DFT results

Calculations on a bilayer of GaSe-type GaInSe2 (Se-Ga-In-Se from the bottom) on GaSe-type GaInSe2 (Se-In-Ga-Se from the bottom) in AbbA BaaB stacking (site order: bottom to top, uppercase = anion) with r2SCAN+rVV10 (remark: not checked against measurements) yield an interlayer spacing between the facing atomic planes of 3.272 Å and an interlayer breathing mode of rigid layers of 24.0 cm-1.
Calculations on a SnSSe/SnS<sub>2</sub> van der Waals bilayer in AbC AbC stacking, upper SnSSe layer with Se facing SnS<sub>2</sub>, S facing vacuum and Sn in between (stacking listed bottom to top, anions in uppercase, layers strained to a common in-plane lattice constant) with optB86b-vdW (remark: not checked against measurements; sensitive to the choice of valence shells) yield an interlayer spacing between the facing atomic planes of 2.973 Å.
With optB86b-vdW, we obtain for a bilayer of PtSSe (S-Pt-Se from the bottom) on ZrS2 in AbC AcB stacking (sites lettered from the bottom, anions in capitals, strained to a common lattice) (remark: not checked against measurements; sensitive to the choice of valence shells) an interlayer spacing between the facing atomic planes of 2.915 Å.
With LDA, we obtain for a bilayer of ZrSSe (Se-Zr-S from the bottom) on HfSe<sub>2</sub> in AbC AcB stacking (stacking listed bottom to top, anions in uppercase, layers strained to a common in-plane lattice constant) (remark: not checked against measurements; rough, as the gap is nearly or fully closed) an interlayer spacing between the facing atomic planes of 2.950 Å, an electrostatic potential step (vacuum above minus below) of 121.3 mV, an interlayer shear mode of rigid layers of 14.1 cm-1 and an interlayer breathing mode of rigid layers of 33.9 cm-1.
Calculations on top-layer ZrSSe (Se-Zr-S from the bottom) over bottom-layer GaSe, AbbA BcA stacking (stacking listed bottom to top, anions in uppercase, layers strained to a common in-plane lattice constant) with optB86b-vdW (remark: not checked against measurements; sensitive to the choice of valence shells) yield an interlayer spacing between the facing atomic planes of 3.103 Å.
Calculations on an untwisted (0°) bilayer of MgCl<sub>2</sub> atop HfS<sub>2</sub> with the stacking sequence AbC AbC (stacking listed bottom to top, anions in uppercase, layers strained to a common in-plane lattice constant) with optB86b-vdW (remark: not checked against measurements) yield an interlayer spacing between the facing atomic planes of 3.056 Å, an electrostatic potential step (vacuum above minus below) of 100.9 mV, an interlayer shear mode of rigid layers of 18.9 cm-1 and an interlayer breathing mode of rigid layers of 38.7 cm-1.
With rev-vdW-DF2, we obtain for a bilayer of GaSe-type GaInS2 (S-In-Ga-S from the bottom) on SnSe2 in AbC AccA stacking (stacking listed bottom to top, anions in uppercase, layers strained to a common in-plane lattice constant) (remark: not checked against measurements; sensitive to the choice of valence shells) an interlayer spacing between the facing atomic planes of 3.055 Å.
With r2SCAN+rVV10, we obtain for a bilayer of ZrSSe (Se-Zr-S from the bottom) on ZrSe<sub>2</sub> in AbC AcB stacking (stacking listed bottom to top, anions in uppercase, layers strained to a common in-plane lattice constant) (remark: not checked against measurements) an interlayer spacing between the facing atomic planes of 3.161 Å, an electrostatic potential step (vacuum above minus below) of 148.0 mV, an interlayer shear mode of rigid layers of 14.5 cm-1, an interlayer breathing mode of rigid layers of 32.6 cm-1 and an electron transfer from the lower layer to the upper of -1.39 ×10¹² cm⁻².